Computed values

SG4 gives a neutral Nb-on-Te antisite (next to 3 Cu and 1 Nb) in Cu6NbWTe8 (P-4m2) (32-atom cell, from the pure elements) (remark: doubtful: it includes the strain energy of another functional's geometry) a ΔEf of 4.6 eV.
DFT-PBEsol predicts that a neutral Nb vacancy in TaNbC2 (R3m) (28-atom cell, from the pure elements) has a ΔEf of 6.5 eV.
SCAN+rVV10 gives a neutral Ru monovacancy in Ta2RuNiSi2 (R3m) (24-atom cell, from the pure elements) (remark: doubtful: it includes the strain energy of another functional's geometry) a ΔEf of 3.5 eV.
DFT-PBEsol predicts that a neutral Rb monovacancy in CsRbTe (P4/nmm) (24-atom cell, from the pure elements) has a ΔEf of 2.7 eV.
r2SCAN+SOC predicts that a neutral Pt antisite on the Y site (6-fold site) in Y2Pt5Cu5 (Pmmm) (24-atom cell, from the pure elements) (remark: doubtful: it includes the strain energy of another functional's geometry) has a ΔEf of 3.6 eV.
r2SCAN+rVV10 predicts that a neutral Sc monovacancy in Sc3Ir2CoSn3 (P-62m) (27-atom cell, from the pure elements) (remark: doubtful: it includes the strain energy of another functional's geometry) has a ΔEf of 4.3 eV.
r2SCAN+SOC predicts that a neutral Te antisite on the Zn site in CdZnSeTe (I212121) (32-atom cell, from the pure elements) (remark: doubtful: it includes the strain energy of another functional's geometry) has a ΔEf of 3.0 eV.
PET-OMAD-S (machine-learned potential) gives a neutral Ge monovacancy (site 4 of 5) in SnGe11 (C222) (24-atom cell, Sn-rich) a ΔEf of 2.0 eV.
r2SCAN+rVV10 predicts that a neutral Au vacancy (5-fold site) in Sr2Au3AgGa4 (P-4m2) (30-atom cell, from the pure elements) has a ΔEf of 1.8 eV.
HSE06+D3(BJ) gives a neutral interstitial Cu atom in CdHg2S3 (C2) (24-atom cell, from the pure elements) (remark: doubtful: it includes the strain energy of another functional's geometry) a ΔEf of 1.5 eV.
optB86b-vdW predicts that a neutral Ru monovacancy in YRuIrSi2 (I-4m2) (25-atom cell, from the pure elements) (remark: doubtful: it includes the strain energy of another functional's geometry) has a ΔEf of 2.1 eV.
DFT-r2SCAN gives a neutral F vacancy (next to 1 Al and 1 Mg) in Na2MgAlF7 (Imma) (44-atom cell, from the pure elements) a ΔEf of 7.0 eV.
MS1 predicts that a neutral interstitial H atom in Sc5AlN6 (Cmmm) (24-atom cell, from the pure elements) (remark: doubtful: it includes the strain energy of another functional's geometry) has a ΔEf of 1.3 eV.
TM gives a neutral Si monovacancy in SnGe2SiSe8 (P-4) (48-atom cell, from the pure elements) (remark: doubtful: it includes the strain energy of another functional's geometry) a ΔEf of 3.8 eV.
DFT-HSE06 gives a neutral Cd monovacancy in cubic perovskite cesium cadmium trichloride (40-atom cell, from the pure elements) (remark: doubtful: it includes the strain energy of another functional's geometry) a ΔEf of 6.3 eV.
DFT (LDA) predicts that a neutral Mn-on-V antisite (next to 1 Cr, 4 Mn and 9 V) in V4CrMn (P4/mmm) (24-atom cell, from the pure elements) (remark: doubtful: it includes the strain energy of another functional's geometry) has a ΔEf of 0.2 eV.
DFT-PBEsol predicts that a neutral Zn monovacancy (12-fold site) in Mg2Ir3Zn3 (Amm2) (24-atom cell, from the pure elements) has a ΔEf of 2.8 eV.
DFT-HSE06 predicts that a neutral N antisite on the C site in Zr3TaC2N2 (R-3m) (32-atom cell, from the pure elements) (remark: doubtful: it includes the strain energy of another functional's geometry) has a ΔEf of -1.1 eV.
AM05 gives a neutral Si monovacancy in HfGeSi2O8 (Immm) (48-atom cell, from the pure elements) (remark: doubtful: it includes the strain energy of another functional's geometry) a ΔEf of 13.1 eV.
DFT-HSE06 predicts that a neutral Co monovacancy (site 2 of 3) in Ru3Co3Ge2Si4 (Amm2) (36-atom cell, from the pure elements) (remark: doubtful: it includes the strain energy of another functional's geometry) has a ΔEf of 1.6 eV.
PET-OMat-S (machine-learned potential) predicts that a neutral native N interstitial in Y8NSe3S3 (R-3m) (30-atom cell, from the pure elements) has a ΔEf of -1.7 eV.
DFT-HSE06 predicts that a neutral Cl monovacancy (site 2 of 3) in CaMnCl6 (C2) (32-atom cell, from the pure elements) (remark: doubtful: it includes the strain energy of another functional's geometry) has a ΔEf of 0.2 eV.
DFT-PBEsol gives a neutral Fe antisite on the Co site (11-fold site) in Fe2Co3Pt (P-3m1) (36-atom cell, from the pure elements) a ΔEf of 0.1 eV.
DFT (LDA) predicts that a neutral Te vacancy (next to 2 Cd and 2 Mg) in MgCd2HgTe4 (Amm2) (32-atom cell, from the pure elements) (remark: doubtful: it includes the strain energy of another functional's geometry) has a ΔEf of 3.0 eV.